Calculations on Pb2Ge2Se3Te3 (space group Cm) (+3% uniaxial strain along [010]) with LDA yield a largest Te–ligand distance in the first coordination shell of 3.235 angstrom and a ⟨ε_⊥⟩ of -1.288 %.

Calculations on In2TeS (space group Fmmm) ((010) biaxial strain, ε = +2%) with r²SCAN yield a largest Te–ligand distance in the first coordination shell of 2.829 angstrom and an out-of-plane strain ε_⊥ for the (010) orientation of -1.311 %.

Calculations on Sb2As2Se3Te3 (space group Pm) (uniaxial strain ∥ [100]: -2.4%) with PBE+D3(BJ) yield a largest Te–ligand distance in the first coordination shell of 3.216 angstrom and a ⟨ε_⊥⟩ of 1.188 %.

Calculations on TaIrTe4 (space group Pmn21) (+1% biaxial strain in the (001) plane) with r²SCAN+D3(BJ) yield a largest Te–ligand distance in the first coordination shell of 2.941 angstrom and an out-of-plane strain ε_⊥ for the (001) orientation of -1.938 %.

Calculations on Ge4S2SeTe (space group Pm) (+2% biaxial strain in the (001) plane) with rev-vdW-DF2 yield a largest Te–ligand distance in the first coordination shell of 3.367 angstrom and an out-of-plane strain ε_⊥ for the (001) orientation of -0.271 %.

Calculations on PdPTe (space group Cm) (uniaxial strain ∥ [100]: -2%) with LDA yield a largest Te–ligand distance in the first coordination shell of 2.813 angstrom and a ⟨ε_⊥⟩ of 0.852 %.

With r²SCAN, we obtain for Zn3CdS2SeTe (space group Cm) (+0.5% biaxial strain in the (001) plane) a largest Te–ligand distance in the first coordination shell of 2.732 angstrom and an out-of-plane strain ε_⊥ for the (001) orientation of -0.436 %.

Calculations on Pt3TeSe5 (space group Cm) ((010) biaxial strain, ε = -1.6%) with PBE+D3(BJ) yield a largest Te–ligand distance in the first coordination shell of 2.634 angstrom and an out-of-plane strain ε_⊥ for the (010) orientation of 0.928 %.

With PBE, we obtain for Cd2Sn2S3Te (space group Pmmm) (1 GPa) a largest Te–ligand distance in the first coordination shell of 2.998 angstrom and a ΔV/V of -1.743 %.

Calculations on V2WMoTe8 (space group Pmm2) ((010) biaxial strain, ε = -1.5%) with rev-vdW-DF2 yield a largest Te–ligand distance in the first coordination shell of 2.741 angstrom and an out-of-plane strain ε_⊥ for the (010) orientation of 1.173 %.

Calculations on Zn6STe5 (space group Cm) ((010) biaxial strain, ε = +1%) with PBE yield a largest Te–ligand distance in the first coordination shell of 2.722 angstrom and an out-of-plane strain ε_⊥ for the (010) orientation of -0.671 %.

Calculations on Hg2ZnTe3 (space group Imm2) (+3% uniaxial strain along [010]) with PBE yield a largest Te–ligand distance in the first coordination shell of 2.907 angstrom and a ⟨ε_⊥⟩ of -0.914 %.

With rev-vdW-DF2, we obtain for WMo3Te8 (space group Pmm2) (uniaxial strain ∥ [001]: -2%) a largest Te–ligand distance in the first coordination shell of 2.736 angstrom and a ⟨ε_⊥⟩ of 0.431 %.

With PBE, we obtain for ZnHgSeTe (space group Pmm2) ((001) biaxial strain, ε = +4.5%) a largest Te–ligand distance in the first coordination shell of 2.856 angstrom and an out-of-plane strain ε_⊥ for the (001) orientation of -5.726 %.

Calculations on Pb3CdSeTe3 (space group Amm2) with PBEsol yield a largest Te–ligand distance in the first coordination shell of 3.394 angstrom.

Calculations on Mo2SeTe3 (space group Imm2) with rev-vdW-DF2 yield a largest Te–ligand distance in the first coordination shell of 2.744 angstrom.

Calculations on Sb4SeTe5 (space group C2/m) (uniaxial strain ∥ [100]: -1%) with LDA yield a largest Te–ligand distance in the first coordination shell of 3.095 angstrom and a ⟨ε_⊥⟩ of 0.282 %.

Calculations on W3MoSe2Te6 (space group Pm) ((001) biaxial strain, ε = -0.5%) with PBE+D3(BJ) yield a largest Te–ligand distance in the first coordination shell of 2.813 angstrom and an out-of-plane strain ε_⊥ for the (001) orientation of 0.652 %.

Calculations on Sn3Sb2Te6 (space group C2/m) (+1% biaxial strain in the (010) plane) with PBEsol yield a largest Te–ligand distance in the first coordination shell of 3.197 angstrom and an out-of-plane strain ε_⊥ for the (010) orientation of -0.161 %.

Calculations on Sn4SSeTe2 (space group Pm) ((001) biaxial strain, ε = +0.8%) with r²SCAN yield a largest Te–ligand distance in the first coordination shell of 3.511 angstrom and an out-of-plane strain ε_⊥ for the (001) orientation of -0.909 %.

With PBE, we obtain for Ge2Bi2Te5 (space group Cm) ((100) biaxial strain, ε = +2%) a largest Te–ligand distance in the first coordination shell of 3.515 angstrom and an out-of-plane strain ε_⊥ for the (100) orientation of -0.865 %.

With r²SCAN, we obtain for β-Ag2Te (space group P21/c) (+1.5% biaxial strain in the (001) plane) a largest Te–ligand distance in the first coordination shell of 3.239 angstrom and an out-of-plane strain ε_⊥ for the (001) orientation of -1.553 %.

With rev-vdW-DF2, we obtain for SnGe3Te4 (space group Pm) (+3% biaxial strain in the (001) plane) a largest Te–ligand distance in the first coordination shell of 3.480 angstrom and an out-of-plane strain ε_⊥ for the (001) orientation of -1.123 %.

Calculations on AuFeOTe (space group Cmme) (-0.75% biaxial strain in the (001) plane) with PBE yield a largest Te–ligand distance in the first coordination shell of 2.884 angstrom and an out-of-plane strain ε_⊥ for the (001) orientation of 0.323 %.